{"compound": "H_fcc/Ru(0001) at θ_H = 1", "system": "C atom (in a molecule with no bond to the surface; bonded to H and 2 C; one of 5 alike) of intact adsorbed benzaldehyde, coverage 0.99 × 10¹⁴ cm⁻²", "method": "r2SCAN ΔSCF on r2SCAN+rVV10 geometries", "remark": "not checked against measurements", "initial-state part of the C 1s shift (relative to C bonded to H and 2 C in gaseous benzaldehyde, a mean over 5 such atoms, after adding the adsorbate-free surface's work function) [eV]": 0.25}
{"compound": "amorphous mixed oxide of indium, gallium and zinc in the atomic proportions 1:3:2", "system": "H atom (of a hydroxyl; nearest O at 0.971 and 2.34 Å; its O has Zn at 2.06 Å (which has 4 O), Ga at 2.07 Å (6 O), In at 2.50 Å (4 O)) at interstitial H (charge -1; as a hydroxyl; nearest metals Ga at 2.4 Å, Zn at 2.5 Å, In at 2.6 Å, Zn at 2.8 Å and Zn at 2.8 Å)", "method": "LAK on r2SCAN geometries", "remark": "such values missed their lab check, which had only other elements; a learned potential made the glass; metals trap two of the electrons, and in HSE06 such forms are almost never as stable as charge +1", "²H quadrupolar coupling constant (C_Q) [MHz]": 0.287, "quadrupolar asymmetry": 0.04}
{"compound": "bixbyite In₂O₃", "system": "vacancy–N defect pair (V_In–N_O), net charge +1, electron spin 1/2, host In site with 6 bonds to O averaging 2.19 Å, symmetry close to C1", "method": "DD-PBE0 on HSE06 geometries", "remark": "this charge is never the stable one", "total indium spin population [electrons]": 0.03, "total nitrogen spin population [electrons]": 0.71, "total oxygen spin population [electrons]": 0.27}
{"compound": "4H-SiC", "system": "C self-interstitial adjacent to a substitutional vanadium impurity at the Si site, 4H host, defect with charge +1 and trigonal C3v symmetry", "method": "PBEsol at r2SCAN's lattice", "remark": "the ground state's spin is unsure", "carbon–carbon bond distance in the defect centre [Å]": 1.335}
{"compound": "Mn-substituted β-Ga₂O₃ (C2/m, Mn on Ga sites, Mn/(Mn+Ga) = 4.17 at.%, 1.6×10²¹ cm⁻³)", "system": "r2SCAN cell dimensions of the dopant-free crystal, periodic neutral dopants on 6-coordinate sites with O ligands, local point group m, spin-orbit effects excluded", "method": "HSE06 on r2SCAN geometries", "remark": "not checked against measurements; another form is close in energy, and other methods may prefer it", "mean energy of the 2nd-lowest spin-minority Mn d-like level in the CB above the VB edge [eV]": 6.42, "lower edge of the second-lowest minority-spin Mn d band in the conduction band relative to the VBM [eV]": 6.36, "E_top − E_VBM of the second-lowest minority-spin Mn d-derived level in the conduction band [eV]": 6.54, "filling of the second-lowest minority-spin Mn d level in the conduction band [%]": 0.0, "percentage of the second-lowest minority-spin Mn d level in the conduction band localized on Mn [%]": 63}
{"compound": "I-adsorbed Al(100) (θ = 9.4 I/nm², initially adsorbate-free surface)", "system": "1.27 nm² supercell", "method": "r2SCAN+rVV10", "remark": "a rebuilt layer, which a real surface needn't reach", "pre-modification mean Bader charge of surface Al that becomes bonded to 1 added I [e]": 0.00, "initial mean bond distance to back-bonded Al neighbors, intact bonds, for surface Al that takes up 1 added I [Å]": 2.844, "dbb(Al–Al), mean over intact back bonds, after modification, surface Al bonded to 1 added I [Å]": 2.793}
{"compound": "α-cristobalite SiO2(101) with 4.9 single silanols per nm²", "system": "O atom (in C4H12NO3Si; bonded to O and Si) of the adsorbed product of the step O-SiMe2(NMe2)* + O3 → O-SiMe(NMe2)(OOOMe)* (earlier: SiMe2(NMe2)2 binds at O-H and loses NMe2 as HNMe2), coverage 0.61 per nm²", "method": "PBEsol ΔSCF on r2SCAN+rVV10 geometries", "remark": "not checked against measurements; the product may have lower forms; less sure, as electrons probably drifted into a level that the hole pulls down", "O 1s core-level shift with respect to O bound to another O in gaseous O₃ [eV]": -4.01}
{"compound": "α-Al₂O₃", "space_group": "R3̄c, no. 167", "system": "interstitial N (Nᵢ), total spin moment of 0 μB in the +3 charge state and 1 μB in the +2 charge state", "method": "DD-r2SCAN", "remark": "the same atoms are lower as another defect", "trap level Et − Ev (3+/2+) [eV]": 2.24, "trap depth Ec − Et (3+/2+) [eV]": 7.91}
{"compound": "In atom occupying an W site in amorphous W₄N", "system": "averaged over sites", "method": "RPBE on r2SCAN geometries", "remark": "not checked against measurements; a learned potential made the glass; only 1 site gave a value; sites were chosen for an easy hop of the host's atom", "activation barrier for a jump into an adjacent vacant W site [eV]": 0.24, "ΔEa vs W self-diffusion, vacancy hop (barrier difference − binding) [eV]": -1.77}
{"compound": "F-43m BP containing 6.7×10²⁰ cm⁻³ of S_P defects (1.56% of P sites)", "system": "without spin-orbit coupling, periodic arrangement of neutral dopant atoms, undoped bulk r2SCAN cell dimensions", "method": "r²SCAN", "remark": "not checked against measurements", "carrier group velocity at the Fermi surface divided by that of the pristine host band, corrected for the array's zone folding": 0.97, "spectral weight of the band crossing EF after unfolding [%]": 93, "S-projected weight of the band at EF [%]": 3.3, "site-projected band weight at the Fermi surface (replaced atom, before doping) [%]": 1.0}
{"compound": "surface reaction CHNH₂* → NH₂* + CH* over Al-terminated D0_23-ZrAl₃(110)", "method": "harmonic transition-state theory on rev-vdW-DF2", "remark": "this method missed its lab check on barriers", "log10(kf/s⁻¹) at 200 °C": 6.6, "log10(kf/s⁻¹) at 300 °C": 7.8, "log10(kf/s⁻¹) at 400 °C": 8.7, "log₁₀(k_−1/s⁻¹), reverse step, per site with θ = 1 for each reacting adsorbate, T = 300 °C": -8.0}
{"compound": "Os1 Si1", "space_group": "Pm3̄m, no. 221", "method": "RPBE on rescaled r2SCAN geometries", "remark": "not checked against measurements", "bulk ballistic G/A along [12̄1] (T = 300 K) [×10¹⁵ S/m²]": 0.487}
{"compound": "P42/nmc tetragonal modification of ZrO₂", "system": "in-plane cell vectors of the polar phase's (011) plane scaled by +2% biaxial strain, own orientation of lowest energy", "method": "r2SCAN+rVV10", "mean in-plane stress (tensile positive) [GPa]": 5.3}
{"compound": "β-Si₃N₄(0001) with respective NH₂ and NH surface densities of 6.0 and 6.0 nm⁻²", "system": "reaction N-H* + BEt3 → N-BEt2* + C2H6 (first ligand exchange), cell area 1.50 nm²", "method": "HSE06-D3(BJ)//r2SCAN+rVV10 with a CCSD(T) cluster correction", "remark": "not checked against measurements", "pre-reaction adsorption energy (negative = energetically favorable) [eV]": -1.08, "reaction energy after byproduct desorption, relative to the separated reactants [eV]": -1.60, "energy of the adsorbed products relative to the separated reactants, prior to desorption [eV]": -1.83, "energy cost of releasing the product molecule from the surface into the gas phase [eV]": 0.22}
{"compound": "gas-phase ligand exchange between AlH(CH₃)₂ and SiH(CH₃)₃ to form AlH₂(CH₃) and Si(CH₃)₄", "method": "PW6B95-D3(BJ)//ωB97X-D3(BJ)", "remark": "not checked against measurements", "ΔrH(298 K) [kJ/mol]": -0.2}
{"compound": "rutile TiO₂", "system": "substitutional Zn impurity at the Ti site (Zn_Ti), charge -1, spin 1/2, about Cs symmetry, nucleus: O with 2 Ti at 2.09 Å and 1 Zn at 2.11 Å, with the most spin", "method": "HSE", "remark": "this charge is never the stable one", "¹⁷O isotropic hyperfine coupling constant [MHz]": -50.7, "¹⁷O dipolar hyperfine coupling T (A∥ = a_iso + 2T) [MHz]": -131, "oxygen-17 quadrupole coupling constant (QCC) [MHz]": -14.5, "η_EFG": 0.16, "spin density integrated over the atom's Voronoi cell [electrons]": 0.895, "atomic s spin population ρs (PAW sphere) [electrons]": 0.013}
{"compound": "borosilicate glass with an atomic ratio B:Si = 4:15 (modeled as Si₃₀B₈O₇₂)", "system": "one NH3 molecule, most favorable site in one cell, center to nearest glass atom 2.09 Å before insertion, shortest contact after insertion 1.65 Å for N–B", "method": "r2SCAN on r2SCAN+rVV10 geometries", "remark": "not checked against measurements; the glass is a bond-switching model", "incorporation energy relative to the isolated gas species (negative if bound) [eV]": -0.85}
{"compound": "wurtzite ZnO", "system": "S–Ag defect pair (S_O–Ag_Zn), charge 0, nearly C3v symmetry, local vibrational mode: the highest of 3, mainly a stretch of Ag-S, in a phonon gap", "method": "r²SCAN", "remark": "its lab check passed, but had no case like this", "harmonic wavenumber ν̃ [cm^-1]": 350, "harmonic vibrational wavenumber after ³²S → ³⁴S isotopic substitution at the S atom of the defect [cm^-1]": 342}
{"compound": "fluorinated monoclinic HfO2(001), with 7.6 bridging F per nm²", "system": "O atom (in C6H15O3Si; bonded to C and Si, and to Hf of the surface) of reacted Si(OEt)4 (split into C6H15O3Si (on Hf and O) and C2H5O (on Hf)), coverage 0.95 per nm²", "method": "PBEsol ΔSCF on r2SCAN+rVV10 geometries", "remark": "its lab check passed, but had no case like this; one of several forms of this termination; the surface is metastable, as it has a lower form; other products may be lower", "O 1s core-level binding energy (CLBE, from the surface's pre-adsorption vacuum level, aligned to one measured peak) [eV]": 538.64, "XPS chemical shift of O 1s from the substrate component [eV]": 2.13}
{"compound": "the aqueous oxidation of the Si-Si bond of SiF3-SiH2F (a cluster model of silicon) by H2O2", "system": "3 further explicit waters, etchant at 1 mol/L, multistep oxidation", "method": "PBE0-D3(BJ)/SMD//B3LYP-D4", "remark": "this method missed its lab check", "free energy of activation ΔG_act (25 °C, max. rise from reactants or any prior minimum) [kJ/mol]": 26.6, "lg(k/s⁻¹) per bond from Eyring theory at 25 °C and c(etchant) = 1 mol/L": 8.1}
{"compound": "anatase TiO2 (I41/amd) with H on 0.781% of the O sites (4.6×10²⁰ cm⁻³)", "system": "periodic array of neutral dopants, at the undoped r2SCAN lattice", "method": "r²SCAN", "remark": "the same calculation in HSE06 missed its lab check", "change in optical m* on switching on spin-orbit coupling for the pristine host in the rigid-band approximation (RBA) at the same n-type carrier density [%]": 0.0}
{"compound": "the aqueous cleavage of the Al-N bond of Al(OH)2(H2O)-NH2 (a cluster model of AlN) by H3PO4", "system": "3 further explicit waters, etchant at 1 mol/L, a path on which the metal first binds the new group", "method": "ωB97M-V/SMD//B3LYP-D4", "remark": "this method missed its lab check; includes the metal's uptake of water; the metal may hold too few waters", "reactant complex (RC) electronic energy relative to infinitely separated reactants [kJ/mol]": -93.9, "electronic energy ΔE of the first TS (formation of the aluminum-oxygen bond) with the isolated reactants as zero [kJ/mol]": -58.1, "electronic energy, with respect to the isolated reactants, of the intermediate with the bond unbroken and a new group other than H2O bound to the metal centre [kJ/mol]": -125.0, "electronic energy of TS2 (Al-N bond cleavage and H transfer) relative to the separated reactants [kJ/mol]": -61.4, "Eel(product complex) − Eel(separated reactants) [kJ/mol]": -111.1}
{"compound": "AlI₂* → AlI* + I* on the Al-terminated Ni₂Al₃(101̄1) surface", "method": "r2SCAN+rVV10//rev-vdW-DF2", "remark": "this method puts whole depositions too far uphill", "reaction energy relative to isolated adsorbed species, without coadsorbate interactions [eV]": -0.69}
{"compound": "bare GaN(10-10)", "system": "ordered monolayer of the phosphonic acid C7H9O3P (R-PO(OH)2 → RPO3H* + H*, R = benzyl, H* on a surface anion), 4.06 molecules per nm², 2 per cell", "method": "rev-vdW-DF2", "remark": "this kind of calculation missed its lab check; such changes were mostly too negative; protons moved, so the layer isn't quite the equation's product", "work function change upon coating (vacuum level shift, no band bending) [eV]": 0.60}
{"compound": "amorphous In-Zn oxide (In:Zn = 5:1)", "system": "O atom (bonded to 4 In; 2.74 Å from the defect) at an O vacancy holding one H (charge +1; as H on metal; the missing O was bonded to 3 In and 1 Zn; nearest metals In at 2.1 Å, In at 2.2 Å, In at 2.6 Å, Zn at 3.3 Å and In at 3.4 Å)", "method": "r²SCAN", "remark": "not checked against measurements; a learned potential made the glass; without the cell's charged background, about 0.2 eV higher per unit of positive charge; with the core hole its sign may differ", "O 1s binding energy shift without final-state effects, relative to the O average in the defect-free film [eV]": 0.53, "initial-state O 1s core-level binding energy shift relative to the same atom in the defect-free structure [eV]": 0.09}
{"compound": "Ir1 O2", "space_group": "P4₂/mnm, no. 136", "system": "interstitial P (Pᵢ), lowest-energy site, P coordinated by 3 O, host Ir atoms relaxed off their lattice sites", "method": "r²SCAN", "lowest of the three local vibrational mode energies of P (host atoms fixed) [meV]": 75, "P LVM energy (middle of 3 modes, fixed host) [meV]": 81, "energy of the highest of the three local vibrational modes of P in a frozen host lattice [meV]": 82}
{"compound": "near-interface sulfur vacancy in the hBN/monolayer MoS₂ heterostructure", "system": "interface 2, 1.5 Å into the single-layer MoS₂, bonded to 3 Mo", "method": "HSE06+D3(BJ)", "remark": "one site in one model; includes a wider rearrangement of the stack; not converged with the cell's size; a broken-symmetry spin state; this method missed its lab check", "total mass-weighted displacement, 0/-1 [amu^½ Å]": 18.6}
{"compound": "Si₀.₅Ge₀.₅(100)-2×1 passivated with one chlorine atom per dimer atom", "system": "recoil ejection of SiCl from the surface, SiCl kicked collectively along the outward normal, 2 Si–Si + 1 Si–Ge bonds to the surface, Si depth 2.10 Å below the top atom, cell area 1.22 nm², 0 K", "method": "r2SCAN molecular dynamics", "remark": "not checked against measurements", "est. post-escape outward K.E. of SiCl (recoil energy 8.721 eV) [eV]": 0.25}
{"compound": "orthorhombic Hf0.5Zr0.5O2 between W(001) electrodes with 6.0 more O per nm²", "system": "O atom (bonded to 3 W at 2.08 to 2.29 Å and 1 Zr at 2.22 Å; 1.4 Å from the defect's centre; 0.3 Å outside the electrode's outer plane that the polarization points towards) at a W vacancy (in the electrode's outer plane that the polarization points towards) in a stack", "method": "r²SCAN", "remark": "one small model of the interface; the stack has a lower, rebuilt form; includes a wider rearrangement of the stack; atoms move off their sites", "topological (Bader) charge of O in the ground state [e]": -1.22}
{"compound": "the aqueous reaction HF + Sn(OH)3(OSiF3) → SiF4 + Sn(OH)4", "system": "undissociated molecules at 1 mol/L in pure water, no explicit solvent", "method": "r2SCAN-D4/SMD//B3LYP-D4", "remark": "checked against only a few measurements; the continuum hydrates HF too weakly", "ΔrG(25 °C) [kJ/mol]": -16.0}
{"compound": "CH₃CH₂I* → CH₃CHI* + H* on Rh(111) already carrying 5.0 × 10¹⁴ I adatoms/cm²", "system": "supercell area of 1.01 nm²", "method": "optB88-vdW//rev-vdW-DF2", "remark": "the same calculation in rev-vdW-DF2 missed its lab check on clean surfaces' barriers", "activation energy from the adsorbed reactant [eV]": 1.10, "reverse reaction barrier with respect to separately adsorbed products [eV]": 0.75, "ETS relative to the gas-phase reactant [eV]": 0.48}
{"compound": "an O vacancy near the interface of GeO2 on Ge(110)", "system": "0.3 Å into the amorphous GeO2 from interface 1, at a site bonded to 2 Ge", "method": "HSE", "remark": "one site in one model; a charge may be bound only by the small cell", "integrated spin density in charge state -2 [μB]": 0.00, "shortest Ge-Ge distance across the vacancy in charge state -2 [Å]": 2.50}